First-principles data

Calculations on TiSe2 (No. 166) with r2SCAN+rVV10 (remark: elastically unstable) yield a ρ_calc of 4.70 g/cm^3. As measured, TiSe2 (hexagonal, P-3m1) has a density of 5.26 g/cm³.